Computed values

According to r2SCAN + spin-orbit coupling, orthorhombic Ti5Te (Cmmm) has a MCA constant of 0.013 MJ/m³ and a magneto-crystalline anisotropy energy E_MCA of 0.0090 meV per magnetic atom.